With hybrid DFT (HSE06), we obtain for a manganese–vacancy defect pair (Mn<sub>Ga</sub>–Va<sub>N</sub>) in gallium mononitride (charge +2, spin 3/2, about Cs symmetry, nucleus: Ga with 4 N at 1.93 to 1.99 Å, 3.17 Å from the atom with the most spin, mean of 2 alike) (remark: may be spin-contaminated; the isotropic part lacks core polarization) an isotropic ⁶⁹Ga hyperfine coupling a of 21.8 MHz and an axial ⁶⁹Ga hyperfine coupling b (A∥ = a + 2b) of 1.50 MHz.
With TASK, we obtain for an As vacancy near the interface of Al2O3 on In0.5Ga0.5As(110) (3.1 Å into the In0.5Ga0.5As from interface 1, the upper (110) face of In0.5Ga0.5As against Al2O3, at a site bonded to 2 Ga + 2 In) (remark: one site in one model; one charge is only metastable; includes a wider rearrangement of the stack; not converged with the cell's size; the same calculation in HSE06 missed its lab check) a transition level above valence band of In0.5Ga0.5As (-1/-2) of 1.01 eV, a transition level above valence band of In0.5Ga0.5As (-1/-3) of 1.05 eV and a transition level above valence band of In0.5Ga0.5As (-2/-3) of 1.10 eV.
Calculations on an indium–indium defect pair (In<sub>Sn</sub>–In<sub>Sn</sub>) in cassiterite (tin(IV) oxide) (charge 0, spin 1, about Cs symmetry, nucleus: Sn with 6 O at 2.01 to 2.16 Å, 5.13 Å from the atom with the most spin) with r2SCAN on HSE06 geometries yield a net spin on the atom (in its Voronoi cell) of -0.007 electrons.
Calculations on CH<sub>3</sub>O on the θ-CuAl<sub>2</sub>(101) surface terminated by Al and Cu with r2SCAN+rVV10//rev-vdW-DF2 (remark: the same calculation in rev-vdW-DF2 missed its lab check) yield a formation energy (against CH4(g), H2O(g) and H2(g)) of -0.11 eV.
Calculations on a Si₂Ge-back-bonded Ge dangling bond near the interface of SiO<sub>2</sub> with strain-free Si<sub>0.5</sub>Ge<sub>0.5</sub>(001) (0.9 Å into the Si0.5Ge0.5 from interface 1, total charge 0, reaction: Ge-H + H′2 → Ge-H′ + HH′) with RPBE (remark: one path at one site in one model; HSE06 and r2SCAN have different tops; the same calculation in HSE06 missed its lab check) yield an energy of the transition state relative to the neutral passivated site alone and H2 in the gas of 3.48 eV.
With DFT (r2SCAN), we obtain for interstitial O in amorphous In-Ga-Zn oxide (In:Ga:Zn = 4:1:1) (remark: a learned potential made the glass; not checked against measurements; it may sooner change its charge at most sites; a lower hop is often missed) a standard deviation over sites of the lowest single-hop barrier (charge -2, the spare oxide ion moves on) of 0.32 eV and a standard deviation over sites of the lowest single-hop barrier (charge 0, the O-O bond passes to another pair of O) of 0.16 eV.
With r2SCAN+rVV10, we obtain for the band of the symmetric Ru-C stretch of CH bonded to two C and Ru (mixed with the symmetric Mo-Ru stretch of Ru bonded to five C and four Mo; one mode per cell) at the reacting site after the step RuCp2 → Ru(C5H5)* + C5H5* on bare molybdenum (110) substrate (slab model with a cell area of 1.1 nm²) (remark: the product may have lower forms) a mean length of the stretching bonds of 2.312 Å, a Cartesian force constant between the bond's two atoms (along the bond) of 3.2 eV/Å² and a share of the named motion in the band of 60 %.
Calculations on a Zn atom (bonded to 4 O at 1.92 to 2.05 Å) (the lower in coupling of 2 such) in amorphous In-Zn oxide (In:Zn = 1:2) (defect-free, quenched sample 5) with DFT (r2SCAN) (remark: such values missed their lab check; a learned potential made the glass) yield a quadrupole coupling C_Q of ⁶⁷Zn of -24.0 MHz and a field-gradient asymmetry η of 0.29.
With HSE06 on r2SCAN geometries, we obtain for a Zn atom (bonded to 4 O; to 5 O without the defect; 2.67 Å from the defect) at an O vacancy (charge +2; the missing O was bonded to 2 In, 1 Ga and 1 Zn; nearest metals In at 2.3 Å, In at 2.6 Å, Zn at 2.7 Å, Ga at 2.7 Å and In at 3.4 Å) in amorphous In-Ga-Zn-O (In:Ga:Zn = 2:3:1) (remark: such values missed their lab check; a learned potential made the glass) a quadrupole coupling C_Q of ⁶⁷Zn of -27.3 MHz.
Calculations on Fe on Ga's site with added H near the interface of Al2O3 on GaN(0001) (3.4 Å inside GaN from interface 1, Al<sub>2</sub>O<sub>3</sub>/GaN on the (0001) Ga face) with DFT (r2SCAN) (remark: one site in one model; the passivant doesn't stay bonded at the defect; its depth differs with its charge; not checked against measurements) yield a binding energy (positive if bound) relative to a free H atom (charge +1 before and after) of 2.72 eV and a binding energy (positive if bound) relative to a free H atom (Fermi level at the VBM of GaN) of 2.72 eV.
Calculations on interstitial oxygen close to the interface of m-HfO<sub>2</sub>(001) with amorphous SiO<sub>2</sub> (0.1 Å into the amorphous SiO2 from interface 2, bonded to 2 Si at charge 0, bonded to 2 Si at charge -2, Fermi level at the VBM of monoclinic HfO2, against O2 molecules) with HISS (remark: one site in one model; includes a wider rearrangement of the stack; the defect moves or rebonds away from this site; its depth differs with its charge; not checked against measurements) yield a formation energy (charge -2) of 5.18 eV.
With DFT (PBEsol), we obtain for the band of the rock of AsH2 bonded to Ge (one mode per cell) at the reacting site after the step AsH3(g) → AsH2* + H* (at the two atoms of one dimer (bare Ge and bare Ge)) on clean Si(001)-2×1, with its top two layers of Ge (2.4 nm² cell) (remark: not checked against measurements; the product may have lower forms) an infrared intensity (per cell, field normal to the surface) of 2.8 km/mol.
Calculations on an O vacancy with added H and OH near the interface of SiO2 on Si(001) (model 3) (in the amorphous SiO<sub>2</sub>, 1.8 Å away from interface 1) with HISS (remark: one site in one model; a lower structure may be missing; its depth differs with its charge; not checked against measurements) yield a binding energy (positive if bound) relative to a free H atom and a free OH radical (charge 0 before and after) of 6.97 eV, a binding energy (positive if bound) relative to a free H atom and a free OH radical (Fermi level at the VBM of Si) of 6.97 eV, a binding energy (positive if bound) relative to a free H atom and a free OH radical (Fermi level at mid-gap of Si) of 6.97 eV and a binding energy (positive if bound) relative to a free H atom and a free OH radical (Fermi level at the CBM of Si) of 6.97 eV.
With r2SCAN+rVV10 on r2SCAN geometries, we obtain for the recoil ejection of TiO2 from the surface of (100)-oriented TiN with 5.6 × 10¹⁴ oxygen atoms/cm² added to its bare surface (whole TiO<sub>2</sub> group kicked away from the surface along its normal, ligands shared with neighbours included, 2 Ti-N and 2 O-Ti surface bonds, Ti 1.04 Å below the topmost atom, 0.71 nm² slab cell at 0 K) (remark: not checked against measurements) a frozen-atom removal energy (to take neutral TiO2 far away with every atom frozen) of 12.21 eV.
Calculations on a C atom (in C2H4; bonded to 2 H and C, and to Ge of the surface) of reacted C2H4 (inserted into a surface Ge-Si bond) on OH/H-terminated Si<sub>0.5</sub>Ge<sub>0.5</sub>(100) (OH on Si and H on Ge of each dimer, alternating sides along the row) (0.82 nm⁻² coverage) with HSE06 ΔSCF on r2SCAN+rVV10 geometries (remark: not checked against measurements; one random arrangement of the alloy; other products may be lower) yield a core-level C 1s binding-energy shift (relative to C bonded to 2 H and C in gaseous C2H4) of -2.27 eV.
Calculations on an O atom (neighbours Zn at 1.89 Å (which has 4 O), Zn at 1.90 Å (4 O), Zn at 1.99 Å (4 O), Zn at 2.10 Å (5 O)) in non-crystalline InGaZnO<sub>4</sub> formed by cooling at 270 kelvin per picosecond (no defects, quench #6, broadening = 1 eV, energy calibrated to expt. ZnO peak) with LAK with a full core hole on r2SCAN geometries (remark: not checked against measurements; a learned potential made the glass) yield a peak cross-section of the O K-edge absorption (1st of 3 peaks) of 0.69 Mb, a peak cross-section of the O K-edge absorption (2nd of 3 peaks) of 1.05 Mb and a peak cross-section of the O K-edge absorption (3rd of 3 peaks) of 0.50 Mb.
With PBEsol on rescaled r2SCAN geometries, we obtain for the Ta-O pair (Ta on Nb's site and interstitial O) in Nb (space group Im-3m) (108-site supercell) (remark: not checked against measurements; only an order of magnitude, with no vibrational entropy) a log10 of the equilibrium pairing constant (the pairs' concentration over the product of the lone atoms', all per host atom, in dilute solution at 100 °C) of 1.3 and a log10 of the equilibrium pairing constant (the pairs' concentration over the product of the lone atoms', all per host atom, in dilute solution at 400 °C) of 1.1.
With DFT (r2SCAN), we obtain for an In atom (with a share of the trapped electrons; neighbours O at 2.09, 2.23, 2.28 and 2.32 Å; nearest metal Zn at 3.12 Å; 2.8 Å from the defect) at interstitial H (charge -1; as a hydroxyl; nearest metals In at 2.4 Å, In at 2.6 Å, Zn at 2.7 Å, Zn at 2.7 Å and In at 2.8 Å) in indium zinc oxide (amorphous, 2 In per 1 Zn) (remark: not checked against measurements; a learned potential made the glass; it may ionize in a larger cell; metals trap two of the electrons, and in HSE06 such forms are almost never as stable as charge +1; without the cell's charged background, about 0.2 eV higher per unit of positive charge; with the core hole its sign may differ) an initial-state In 1s binding-energy shift (relative to its element's mean in the defect-free film) of 0.29 eV and an initial-state In 1s binding-energy shift (relative to the same atom without the defect) of 0.12 eV.
Calculations on the elementary step AlCl2I* → AlClI* + Cl* on the Al/Cu-terminated η2-CuAl(001) surface, with cell axes ordered b < c < a with harmonic transition-state theory on r2SCAN+rVV10//rev-vdW-DF2 (remark: the same calculation in rev-vdW-DF2 missed its lab check on barriers; the saddle is mainly another motion than the bond's breaking) yield a log10 of the forward rate constant in s⁻¹ (200 °C) of 6.8, a log10 of the forward rate constant in s⁻¹ (300 °C) of 7.9, a log10 of the forward rate constant in s⁻¹ (400 °C) of 8.8, a log10 of the backward rate constant in s⁻¹ (300 °C, per site at unit coverages) of 8.5 and a log10 of the reaction probability per collision from the gas (300 °C) of 0.0.
Calculations on CF2 adsorbed on α-quartz SiO2(0001) with 9.7 F per nm² (coverage 0.70 per nm², intact) with r2SCAN+rVV10 (remark: at best metastable, as a reacted form is lower in r2SCAN+rVV10) yield a deformation energy of the surface of 0.03 eV, a deformation energy of the adsorbate of 0.00 eV, an interaction energy of the deformed adsorbate and surface of -0.28 eV, a nonlocal dispersion term of the adsorption energy of -0.12 eV, a zero-point energy change on adsorption of 0.03 eV and a highest harmonic wavenumber of the adsorbate of 1236 cm-1.
With ωB97X-D3(BJ), we obtain for the transition state of the gas-phase abstraction W((CH3)3CN)2(N(CH3)2)2 + H → W((CH3)3CN)2(CH3NCH2)(N(CH3)2) + H2 (reaction path with spin multiplicity 2) a magnitude of the imaginary frequency of 1207 cm-1, a total Hirshfeld charge on the first reactant's atoms of 0.07 e and a net spin population on the first reactant's atoms of 0.50.
Calculations on a Zn atom (neighbours O at 1.95, 1.98 and 2.02 Å; H at 1.62 Å; nearest metal Zn at 2.78 Å; 1.62 Å from the defect) at an O vacancy holding one H (charge -1; as H on metal; the missing O was bonded to 1 In and 2 Zn; nearest metals Zn at 1.7 Å, Zn at 1.9 Å, In at 2.1 Å, Zn at 3.3 Å and Zn at 3.5 Å) in indium zinc oxide (amorphous, 1 In per 1 Zn) with DFT (r2SCAN) (remark: not checked against measurements; a learned potential made the glass; it may ionize in a larger cell; metals trap two of the electrons, and in HSE06 such forms are almost never as stable as charge +1; without the cell's charged background, about 0.2 eV higher per unit of positive charge; with the core hole its sign may differ) yield an initial-state Zn 1s binding-energy shift (relative to its element's mean in the defect-free film) of 0.77 eV and an initial-state Zn 1s binding-energy shift (relative to the same atom without the defect) of 0.83 eV.
With LAK ΔSCF on r2SCAN geometries, we obtain for an O atom (of a hydroxyl; neighbours In at 2.18 Å (which has 4 O), In at 2.23 Å (6 O), In at 2.32 Å (7 O); H at 0.980 Å; 0.98 Å from the defect) at interstitial H (charge -1; as a hydroxyl; nearest metals In at 2.6 Å, In at 2.8 Å, In at 2.8 Å, In at 2.8 Å and Ga at 2.8 Å) in indium gallium oxide (amorphous, 2 In per 1 Ga) (remark: a learned potential made the glass; metals trap two of the electrons, and in HSE06 such forms are almost never as stable as charge +1; includes a lasting rearrangement of the glass; without the cell's charged background, about 0.2 eV higher per unit of positive charge) a core-level O 1s binding-energy shift (relative to its element's mean in the defect-free film) of 0.72 eV.
Calculations on the gas-phase ligand-exchange reaction BCl<sub>2</sub>CH<sub>3</sub> + Al(CH<sub>3</sub>)<sub>3</sub> → BCl(CH<sub>3</sub>)<sub>2</sub> + Al(CH<sub>3</sub>)<sub>2</sub>Cl with transition-state theory with Eckart tunneling on r2SCAN-D4//ωB97X-D3(BJ) (remark: not checked against measurements; overstated, as the saddle lies below the reactants) yield a log10 of the rate constant in cm³ molecule⁻¹ s⁻¹ (100 °C, high-pressure limit) of -14.1, a log10 of the rate constant in cm³ molecule⁻¹ s⁻¹ (200 °C, high-pressure limit) of -14.2, a log10 of the rate constant in cm³ molecule⁻¹ s⁻¹ (300 °C, high-pressure limit) of -14.3 and a log10 of the rate constant in cm³ molecule⁻¹ s⁻¹ (400 °C, high-pressure limit) of -14.3.